Computed values

Compound & Symmetry & Theory & Average interband ε₂ between 800 and 2500 nm \\
\hline
ordered PtGe$_{0.5}$Si$_{0.5}$ & P2$_{1}$/m & r²SCAN & 20 \\
CaCo$_{4}$Sn$_{2}$Ge$_{4}$ & I-42m & r²SCAN & 12 \\
Y$_{2}$MgSnN & P4/mmm & r²SCAN & 11 \\
Ca3Pd4Bi2As2 & P-3m1 & r²SCAN & 19 \\